DFT results

LDA predicts that Sr4Pd3AuZn4 (Pm) (remark: doubtful: it includes the strain energy of another functional's geometry) has an energy of mixing from SrPdZn and SrAuZn in the Pnma structure of 1.035 meV/atom.